{"compound": "baddeleyite-type hafnium(IV) oxide", "system": "W_i center, charge -3, spin 1/2, about C1 symmetry, nucleus: Hf with 7 O at 2.10 to 2.27 Å and 1 W at 2.57 Å, 2.57 Å from the atom with the most spin", "method": "HSE", "remark": "hardly checked against measurements for such a metal; this charge is never the stable one; the isotropic part lacks core polarization", "¹⁷⁷Hf Fermi contact hyperfine interaction [MHz]": 42.6, "axial part (A∥ − A_iso)/2 of the ¹⁷⁷Hf hyperfine tensor [MHz]": 6.48}